Calculated properties

Within RS-DDH, BaSr2Pb3S6 (C2/m) (on the lattice of BaCa2Pb3S6) is found to have a calculated E_g^dir of 2.565 eV.